NEVPT2 run on alpha-K2ZnBr4 finished: energy of Co²⁺'s ⁴T1(F) band = 0.726 eV, energy of Co²⁺'s ⁴T1(P) band = 2.31 eV
NEVPT2 run on monoclinic Mg2ZnTe3 [Cc] finished: energy of Co²⁺'s ⁴T1(F) band = 0.662 eV, energy of Co²⁺'s ⁴T1(P) band = 2.26 eV
NEVPT2 run on tetragonal AgHg2BS4 [I-4] finished: energy of Co²⁺'s ⁴T1(F) band = 0.797 eV, energy of Co²⁺'s ⁴T1(P) band = 2.34 eV
NEVPT2 run on trigonal ordered Mg0.5Cd0.5Se0.5S0.5 [P3m1] finished: energy of Co²⁺'s ⁴T1(F) band = 0.67 eV, energy of Co²⁺'s ⁴T1(P) band = 2.27 eV
NEVPT2 run on orthorhombic ordered MgTe0.75S0.25 [Pmm2] finished: energy of Co²⁺'s ⁴T1(F) band = 0.681 eV, energy of Co²⁺'s ⁴T1(P) band = 2.26 eV
NEVPT2 run on orthorhombic HgCdAsCl [Pmma] finished: energy of Co²⁺'s ⁴T1(F) band = 0.677 eV, energy of Co²⁺'s ⁴T1(P) band = 2.26 eV
NEVPT2 run on orthorhombic AgZnInTe3 [C2221] finished: energy of Co²⁺'s ⁴T1(F) band = 0.685 eV, energy of Co²⁺'s ⁴T1(P) band = 2.26 eV
NEVPT2 run on chalcopyrite-type ZnSiP2 finished: energy of Co²⁺'s ⁴T1(F) band = 1.15 eV, energy of Co²⁺'s ⁴T1(P) band = 2.50 eV
NEVPT2 run on tetragonal Cd4BeTe5 [I-4] finished: energy of Co²⁺'s ⁴T1(F) band = 0.622 eV, energy of Co²⁺'s ⁴T1(P) band = 2.22 eV
NEVPT2 run on Mg3Hg2Se5 [I-4m2] finished: energy of Co²⁺'s ⁴T1(F) band = 0.709 eV, energy of Co²⁺'s ⁴T1(P) band = 2.28 eV
NEVPT2 run on orthorhombic HgCdSbCl [Pmma] finished: energy of Co²⁺'s ⁴T1(F) band = 0.644 eV, energy of Co²⁺'s ⁴T1(P) band = 2.23 eV
NEVPT2 run on tetragonal CdCl2 [I-42d] finished: energy of Co²⁺'s ⁴T1(F) band = 0.749 eV, energy of Co²⁺'s ⁴T1(P) band = 2.34 eV
NEVPT2 run on ZnCN2 [I-42d] finished: energy of Co²⁺'s ⁴T1(F) band = 0.936 eV, energy of Co²⁺'s ⁴T1(P) band = 2.48 eV
NEVPT2 run on CdZn2S3 [Cc] finished: energy of Co²⁺'s ⁴T1(F) band = 0.799 eV, energy of Co²⁺'s ⁴T1(P) band = 2.32 eV
NEVPT2 run on monoclinic Cu2MgSiSe3S [Cm] finished: energy of Co²⁺'s ⁴T1(F) band = 0.752 eV, energy of Co²⁺'s ⁴T1(P) band = 2.35 eV